Compound & Space group & System & Method & Remark & Result & observed \\
\hline
orthorhombic Cd$_{2}$Mg$_{3}$S$_{3}$Se$_{2}$ & Imm2 & - & GGA-PBEsol & - & hole mass (harmonic mean over directions) 0.467 m_e; shear modulus (Hill average) 16.48 GPa; Young's modulus (Hill average) 44.92 GPa; Poisson's ratio (Hill average) 0.363; longitudinal speed of sound in a polycrystal 4.548 km/s & - \\
Pt5Si & P-1 & - & r²SCAN & - & lattice constant a 3.960 Å; lattice constant b 5.002 Å; lattice constant c 5.618 Å; density 18.30 g/cm³; mean distance to the nearest neighbour 2.470 Å; mean distance from Si to its 12 nearest neighbours 2.764 Å & - \\
Na2HfF6 & P-62m & - & r²SCAN & - & lowest optical phonon at the zone centre (negative if imaginary) 64.16 cm⁻¹; mean electronic relative permittivity 2.280; long-wavelength refractive index (mean over directions) 1.510; birefringence (extraordinary less ordinary index) 0.045 & - \\
B1 YN & - & [001], [110] shear strain component = +1.2% & GGA-PBEsol & without LO-TO splitting & top optical phonon 196 cm-1 & - \\
hexagonal Mg$_{3}$Au$_{2}$Ag$_{3}$ & P$\bar{6}$2m & - & SevenNet-0 (machine-learned potential) & without LO-TO splitting & top optical phonon 226 cm-1 & - \\
rhombohedral TaNb$_{3}$Mo$_{3}$Al & R3 & - & r²SCAN & - & resistivity from phonons at 300 K (in the basal plane) 55.76 μΩ cm; resistivity from phonons at 300 K (along c) 54.08 μΩ cm; electron-phonon coupling constant λ 0.595; electrons' mean free path at 300 K 3.295 nm & - \\
monoclinic AuPS$_{2}$ & Pm & (100) biaxial strain, ε = +1% & rVV10 & - & lowest optical phonon at the zone centre (negative if imaginary) 86.98 cm⁻¹ & - \\
alpha-Co & P6$_{3}$/mmc & - & LDA & - & net moment 1.61 μB/atom & saturation moment per atom 1.72 μB (from saturation magnetisation) \\